{"formula": "transition state for diffusion of F into the stepped Mo(321) surface", "case": "1.8 F atoms per nm², between the lowest-energy site up to 2.15 Å below the surface and the lowest-energy site 2.15–4.3 Å below it", "xc": "rev-vdW-DF2", "lower transverse-mode frequency of fluorine in the rigid-lattice approximation [cm-1]": 365, "higher of the two F vibrational frequencies perpendicular to the path (host atoms fixed) [cm-1]": 585}
{"formula": "surface-bound atomic fluorine on tungsten (110)", "case": "adsorbate density 5.3 F nm⁻² (3/cell), lowest-energy position of the weakest-bound atom, remaining adsorbates on the surface", "xc": "rev-vdW-DF2", "frequency ν of the softest of the three localized F modes with the host held fixed [cm-1]": 112, "F vib. freq. (fixed host, 2nd highest of 3 modes) [cm-1]": 212, "highest of three vibrational eigenfrequencies with only the F atom free to move [cm-1]": 408}
{"formula": "activated complex for fluorine diffusion into the silicon-terminated (111) face of CoSi₂", "case": "the most weakly bound atom of an adsorbed layer of 10.1 F atoms/nm² (5 per cell), with the others left on the surface, between its most stable site up to 2.58 Å deep and that 2.58 to 5.16 Å deep", "xc": "rev-vdW-DF2", "lower transverse-mode frequency of fluorine in the rigid-lattice approximation [cm-1]": 263, "higher of the two F vibrational frequencies perpendicular to the path (host atoms fixed) [cm-1]": 512}
{"formula": "an extra F atom in amorphous W2N", "case": "in one cell, at the highest saddle of the easiest endless path, with nearby atoms W 2.06, W 2.08, W 2.26, W 2.51 Å away", "xc": "DFT (r2SCAN)", "remark": "a learned potential made the glass; no mode is imaginary here, as the unstable one also moves the host", "frequency of the lowest of three localized F vibrations with the host held fixed [cm-1]": 48, "intermediate of the three vibrational eigenfrequencies of the F atom in a static host [cm-1]": 269, "vibration frequency of the stiffest of the three fluorine modes in a static host [cm-1]": 551}
{"formula": "F at a subsurface interstitial site of the Al/Rh-terminated RhAl(110) surface", "case": "1.3 × 10¹⁴ F atoms/cm², most stable position in the 2.15–4.3 Å depth range", "xc": "rev-vdW-DF2", "frequency ν of the softest of the three localized F modes with the host held fixed [cm-1]": 255, "F vib. freq. (fixed host, 2nd highest of 3 modes) [cm-1]": 265, "highest of three vibrational eigenfrequencies with only the F atom free to move [cm-1]": 497}
{"formula": "F at a subsurface interstitial site of the Al/Ir-terminated IrAl(110) surface", "case": "2.0 × 10¹⁴ F atoms/cm², most stable position in the 2.15–4.3 Å depth range", "xc": "rev-vdW-DF2", "frequency ν of the softest of the three localized F modes with the host held fixed [cm-1]": 283, "F vib. freq. (fixed host, 2nd highest of 3 modes) [cm-1]": 368, "highest of three vibrational eigenfrequencies with only the F atom free to move [cm-1]": 559}
{"formula": "an extra F atom in amorphous Ta2N", "case": "in one cell, at the most stable site, with nearby atoms Ta 2.15, Ta 2.19, Ta 2.26 Å away", "xc": "DFT (r2SCAN)", "remark": "a learned potential made the glass", "frequency of the lowest of three localized F vibrations with the host held fixed [cm-1]": 275, "intermediate of the three vibrational eigenfrequencies of the F atom in a static host [cm-1]": 331, "vibration frequency of the stiffest of the three fluorine modes in a static host [cm-1]": 399}
{"formula": "adsorbed F atom on NiSi(111) with mixed Ni–Si termination", "case": "axes b < a < c, 1.3 F atoms/nm², most stable site", "xc": "rev-vdW-DF2", "frequency ν of the softest of the three localized F modes with the host held fixed [cm-1]": 125, "F vib. freq. (fixed host, 2nd highest of 3 modes) [cm-1]": 140, "highest of three vibrational eigenfrequencies with only the F atom free to move [cm-1]": 614}
{"formula": "subsurface interstitial F under the Al/Co-terminated CoAl(110) surface", "case": "1.5 F atoms/nm², most stable site up to 2.15 Å deep", "xc": "rev-vdW-DF2", "frequency ν of the softest of the three localized F modes with the host held fixed [cm-1]": 282, "F vib. freq. (fixed host, 2nd highest of 3 modes) [cm-1]": 324, "highest of three vibrational eigenfrequencies with only the F atom free to move [cm-1]": 459}
{"formula": "subsurface F interstitial in Ir(111)", "case": "most favorable subsurface site in the 2.15–4.3 Å depth range for the most weakly adsorbed atom at a coverage of 10.3 F atoms per nm² (6 per supercell), the rest left on the surface", "xc": "rev-vdW-DF2", "frequency ν of the softest of the three localized F modes with the host held fixed [cm-1]": 400, "F vib. freq. (fixed host, 2nd highest of 3 modes) [cm-1]": 409, "highest of three vibrational eigenfrequencies with only the F atom free to move [cm-1]": 513}
{"formula": "atomic F on the Si-terminated TaSi2(10-12) surface", "case": "1.0 F atoms/nm², most stable site", "xc": "rev-vdW-DF2", "frequency ν of the softest of the three localized F modes with the host held fixed [cm-1]": 68, "F vib. freq. (fixed host, 2nd highest of 3 modes) [cm-1]": 106, "highest of three vibrational eigenfrequencies with only the F atom free to move [cm-1]": 591}
{"formula": "subsurface interstitial F under the Si-terminated tetragonal MoSi2(112) surface", "case": "the most weakly bound atom of an adsorbed layer of 4.8 F atoms/nm² (4 per cell), with the others left on the surface, most stable site up to 2.15 Å deep", "xc": "rev-vdW-DF2", "remark": "a host atom moved far off its site", "frequency ν of the softest of the three localized F modes with the host held fixed [cm-1]": 224, "F vib. freq. (fixed host, 2nd highest of 3 modes) [cm-1]": 295, "highest of three vibrational eigenfrequencies with only the F atom free to move [cm-1]": 443}
{"formula": "excess fluorine atom in a-WSi₂", "case": "in one cell, at the highest saddle of the easiest endless path, with nearby atoms Si 1.70, W 2.15, Si 2.49 Å away", "xc": "DFT (r2SCAN)", "remark": "a learned potential made the glass; no mode is imaginary here, as the unstable one also moves the host", "frequency of the lowest of three localized F vibrations with the host held fixed [cm-1]": 218, "intermediate of the three vibrational eigenfrequencies of the F atom in a static host [cm-1]": 404, "vibration frequency of the stiffest of the three fluorine modes in a static host [cm-1]": 502}
{"formula": "subsurface interstitial F under the Cu(111) surface", "case": "2.0 F atoms/nm², most stable site up to 2.15 Å deep", "xc": "rev-vdW-DF2", "frequency ν of the softest of the three localized F modes with the host held fixed [cm-1]": 266, "F vib. freq. (fixed host, 2nd highest of 3 modes) [cm-1]": 273, "highest of three vibrational eigenfrequencies with only the F atom free to move [cm-1]": 319}
{"formula": "the transition state for diffusion of F into the Si-terminated C54-TiSi2(111) surface", "case": "axes a < b < c, 1.5 F atoms/nm², between its most stable site on the surface and that up to 2.15 Å deep", "xc": "rev-vdW-DF2", "remark": "the clean surface is partly reconstructed", "lower transverse-mode frequency of fluorine in the rigid-lattice approximation [cm-1]": 323, "higher of the two F vibrational frequencies perpendicular to the path (host atoms fixed) [cm-1]": 468}
{"formula": "subsurface interstitial F under the Al-terminated γ-TiAl(110) surface", "case": "indices of the four-atom cell, 1.5 F atoms/nm², most stable site up to 2.15 Å deep", "xc": "rev-vdW-DF2", "frequency ν of the softest of the three localized F modes with the host held fixed [cm-1]": 321, "F vib. freq. (fixed host, 2nd highest of 3 modes) [cm-1]": 340, "highest of three vibrational eigenfrequencies with only the F atom free to move [cm-1]": 371}